DFT results

the sublimation Y2(C4H14NSi2)6(s) → Y2(C4H14NSi2)6(g) (C4H14NSi2 has SMILES C[SiH](C)[N-][SiH](C)C), molecular crystal, space group P-1, 2 formula units per primitive cell; rev-vdW-DF2 (remark: this method missed its lab check on differences between like compounds; this functional's sublimation energies depend on the pseudopotentials); energy of sublimation in the static-lattice approximation: 201.0 kJ/mol; enthalpy of sublimation at 298 K: 198.8 kJ/mol; energy required to separate the crystal into isolated molecules frozen at their crystal geometry: 218.4 kJ/mol; energy change on relaxing an isolated molecule from its crystal geometry: -17.4 kJ/mol
solid Cu(C9H13N2)2 (C9H13N2 has SMILES C(=C1CCC[N-]1)C1=NCCC1), molecular crystal, space group C2/c, 4 formula units per primitive cell; r2SCAN+rVV10//rev-vdW-DF2 (remark: the same calculation in rev-vdW-DF2 missed its lab check on differences between like compounds); energy of sublimation in the static-lattice approximation: 147.0 kJ/mol; Δ_subH at 298 K (approximated by static Δ_subE − 2RT): 142.0 kJ/mol
solid Zn(tmeda)(OAc)2, molecular crystal in the C2/c structure, primitive cell of 2 formula units; r2SCAN-D4//rev-vdW-DF2 (remark: the same calculation in rev-vdW-DF2 missed its lab check on differences between like compounds; the molecule's bonding changes as it leaves the crystal); energy of sublimation in the static-lattice approximation: 127.2 kJ/mol; Δ_subH at 298 K (approximated by static Δ_subE − 2RT): 122.3 kJ/mol; D4 vdW part of the vibrationless sublimation energy: 63.9 kJ/mol
sublimation 1/2 Ti2(OiPr)4Cl4(s) → TiC6Cl2H14O2(g), molecular crystal in the P21/c structure, primitive cell of 2 formula units; r2SCAN+rVV10//rev-vdW-DF2 (remark: the same calculation in rev-vdW-DF2 missed its lab check on differences between like compounds); energy of sublimation in the static-lattice approximation: 119.9 kJ/mol; enthalpy of sublimation at 298 K: 114.7 kJ/mol
the sublimation 1/2 Ni2(C5H5)2(CO)2(s) → NiC6H5O(g), molecular crystal, space group P-1, 4 formula units per primitive cell, an ordered model of a disordered crystal; PBE0-D4//rev-vdW-DF2 (remark: the same calculation in rev-vdW-DF2 missed its lab check on differences between like compounds); energy of sublimation in the static-lattice approximation: 120.9 kJ/mol; Δ_subH at 298 K (approximated by static Δ_subE − 2RT): 116.0 kJ/mol
vaporization of 1/4 Mo4F20(s) as MoF5(g), molecular solid, space group: C2/m, formula units per primitive cell: 1; rev-vdW-DF2 (remark: this method missed its lab check on differences between like compounds; this functional's sublimation energies depend on the pseudopotentials); energy of sublimation in the static-lattice approximation: 101.9 kJ/mol; enthalpy of sublimation at 298 K: 96.8 kJ/mol
solid Ni(C8H17N4)2 (C8H17N4 has SMILES CN(C)N=CC=N[N-]C(C)(C)C), molecular crystal, space group P-1, 2 formula units per primitive cell; r2SCAN-D4//rev-vdW-DF2 (remark: the same calculation in rev-vdW-DF2 missed its lab check on differences between like compounds); energy of sublimation in the static-lattice approximation: 124.7 kJ/mol; Δ_subH at 298 K (approximated by static Δ_subE − 2RT): 119.7 kJ/mol; D4 vdW part of the vibrationless sublimation energy: 83.4 kJ/mol
solid Gd(iPr-guan)3, molecular crystal in the P-1 structure, primitive cell of 2 formula units; rev-vdW-DF2 (remark: this method missed its lab check on differences between like compounds; this functional's sublimation energies depend on the pseudopotentials); energy of sublimation in the static-lattice approximation: 151.1 kJ/mol; enthalpy of sublimation at 298 K: 147.7 kJ/mol; energy required to separate the crystal into isolated molecules frozen at their crystal geometry: 160.9 kJ/mol; energy change on relaxing an isolated molecule from its crystal geometry: -9.8 kJ/mol
solid Hf(C12H20N)(C7H7) (C12H20N has SMILES CC(C)(C)c1ccc(C(C)(C)C)[n-]1, C7H7 has SMILES C1=CC=C[CH-]C=C1), molecular solid, P21/c, 4 f.u. per primitive cell, assumed isostructural with the zirconium analogue; r2SCAN+rVV10//rev-vdW-DF2 (remark: the same calculation in rev-vdW-DF2 missed its lab check on differences between like compounds); energy of sublimation in the static-lattice approximation: 127.1 kJ/mol; Δ_subH at 298 K (approximated by static Δ_subE − 2RT): 122.2 kJ/mol
sublimation Ga2(C8H14BO)2(Me)4(s) → Ga2(C8H14BO)2(Me)4(g) (C8H14BO has SMILES [O-]B1C2CCCC1CCC2), molecular crystal, space group Ibam, 2 formula units per primitive cell; rev-vdW-DF2 (remark: this method missed its lab check on differences between like compounds; this functional's sublimation energies depend on the pseudopotentials); energy of sublimation in the static-lattice approximation: 144.8 kJ/mol; Δ_subH at 298 K (approximated by static Δ_subE − 2RT): 139.9 kJ/mol; energy required to separate the crystal into isolated molecules frozen at their crystal geometry: 146.9 kJ/mol; energy change on relaxing an isolated molecule from its crystal geometry: -2.1 kJ/mol
solid Ni(C8H16N3S2)2 (C8H16N3S2 has SMILES CCN(CC)C([S-])=NC(=S)N(C)C), molecular crystal in the P21/c structure, primitive cell of 2 formula units; r2SCAN-D4//rev-vdW-DF2 (remark: the same calculation in rev-vdW-DF2 missed its lab check on differences between like compounds); energy of sublimation in the static-lattice approximation: 207.0 kJ/mol; Δ_subH at 298 K (approximated by static Δ_subE − 2RT): 202.1 kJ/mol; D4 vdW part of the vibrationless sublimation energy: 121.5 kJ/mol
solid Al(C9H18NO)(C7H13N)H2 (C9H18NO has SMILES CC1(C)CCCC(C)(C)N1[O-], C7H13N has SMILES C1CN2CCC1CC2), molecular crystal, space group P21/m, 2 formula units per primitive cell; r2SCAN+rVV10//rev-vdW-DF2 (remark: the same calculation in rev-vdW-DF2 missed its lab check on differences between like compounds); energy of sublimation in the static-lattice approximation: 132.6 kJ/mol; Δ_subH at 298 K (approximated by static Δ_subE − 2RT): 127.7 kJ/mol
solid C20H28N8Si (SMILES Cc1cc(C)n([Si](n2nc(C)cc2C)(n2nc(C)cc2C)n2nc(C)cc2C)n1), molecular crystal in the P-1 structure, primitive cell of 4 formula units; rev-vdW-DF2 (remark: this method missed its lab check on differences between like compounds; this functional's sublimation energies depend on the pseudopotentials); energy of sublimation in the static-lattice approximation: 150.1 kJ/mol; Δ_subH at 298 K (approximated by static Δ_subE − 2RT): 145.2 kJ/mol; energy required to separate the crystal into isolated molecules frozen at their crystal geometry: 159.3 kJ/mol; energy change on relaxing an isolated molecule from its crystal geometry: -9.2 kJ/mol
Si2Br6(s), molecular solid, space group: C2/m, formula units per primitive cell: 1; r2SCAN-D4//rev-vdW-DF2 (remark: the same calculation in rev-vdW-DF2 missed its lab check on differences between like compounds); energy of sublimation in the static-lattice approximation: 73.2 kJ/mol; enthalpy of sublimation at 298 K: 68.3 kJ/mol; D4 vdW part of the vibrationless sublimation energy: 49.3 kJ/mol
solid B3N3H12 (SMILES [BH2-]1[NH2+][BH2-][NH2+][BH2-][NH2+]1), molecular crystal, space group Pbcm, 4 formula units per primitive cell; r2SCAN-D4//rev-vdW-DF2 (remark: the same calculation in rev-vdW-DF2 missed its lab check on differences between like compounds); energy of sublimation in the static-lattice approximation: 116.3 kJ/mol; enthalpy of sublimation at 298 K: 111.7 kJ/mol; D4 vdW part of the vibrationless sublimation energy: 31.0 kJ/mol
solid C6H18Ge2S (SMILES [CH3][Ge]([CH3])([CH3])[S][Ge]([CH3])([CH3])[CH3]), molecular crystal, space group C2/c, 2 formula units per primitive cell, hypothetical packing copied from the Si analogue; r2SCAN+rVV10//rev-vdW-DF2 (remark: the same calculation in rev-vdW-DF2 missed its lab check on differences between like compounds); energy of sublimation in the static-lattice approximation: 78.7 kJ/mol; enthalpy of sublimation at 298 K: 74.0 kJ/mol